DFT results

## SiH3(NMe2) adsorbed on bare Ir(111), coverage 0.98 per nm², reacted: split into SiC2H6N (on Ir) and 3 × H (on Ir), 3 Si-H bonds opened
rev-vdW-DF2 results
shortest interfacial Si-Ir bond, adsorbate Si to substrate Ir: 2.31 Å